Calculated properties

With r²SCAN+rVV10, we obtain for the (001)-oriented surface of P21/c monoclinic HfO2 (with water at a chemical potential of -1.5 eV from a free molecule's energy at 0 K, lowest termination found) (remark: this method missed its lab check) a surface energy of 1.54 J/m².